{"formula": "cubic SnCoTi", "sg": "F-43m", "xc": "r2SCAN+D3", "net magnetic moment [μB per atom]": 0.18, "lab value": "saturation moment per atom = 0.119 μB (C1_b half-Heusler)"}